First-principles data

r2SCAN (VASP) predicts that PtCu3 in Pm-3m (remark: not checked against measurements) has a Fermi surface area summed over both spins of 35.8 Å⁻², a mean Fermi velocity of 7.94 ×10⁵ m/s and a density of states at the Fermi level of 0.473 states/(eV atom).
TASK gives AlAg2Li in Fm-3m (remark: not checked against measurements) a Fermi surface area summed over both spins of 34.8 Å⁻², a mean Fermi velocity of 14.1 ×10⁵ m/s and a density of states at the Fermi level of 0.241 states/(eV atom).
r2SCAN + spin-orbit coupling gives LiPdIn2 in Fm-3m (remark: not checked against measurements) a Fermi surface area summed over both spins of 24.9 Å⁻², a mean Fermi velocity of 12.1 ×10⁵ m/s and a density of states at the Fermi level of 0.249 states/(eV atom).
RPBE predicts that Re2C in P63/mmc (remark: not checked against measurements) has a Fermi surface area summed over both spins of 27.6 Å⁻², a mean Fermi velocity of 8.03 ×10⁵ m/s and a density of states at the Fermi level of 0.253 states/(eV atom).
LAK predicts that C49-titanium disilicide (remark: not checked against measurements) has a Fermi surface area summed over both spins of 13.5 Å⁻², a mean Fermi velocity of 5.25 ×10⁵ m/s and a density of states at the Fermi level of 0.244 states/(eV atom).
DFT (r2SCAN) predicts that L12 Ru3Nb (remark: not checked against measurements) has a Fermi surface area summed over both spins of 62.8 Å⁻², a mean Fermi velocity of 6.49 ×10⁵ m/s and a density of states at the Fermi level of 1.00 states/(eV atom).
DFT-PBEsol predicts that L12 Rh3Zr (remark: not checked against measurements) has a Fermi surface area summed over both spins of 43.2 Å⁻², a mean Fermi velocity of 5.42 ×10⁵ m/s and a density of states at the Fermi level of 0.885 states/(eV atom).
hybrid DFT (HSE06) predicts that hexagonal niobium disilicide (remark: not checked against measurements) has a Fermi surface area summed over both spins of 15.0 Å⁻², a mean Fermi velocity of 5.71 ×10⁵ m/s and a density of states at the Fermi level of 0.276 states/(eV atom).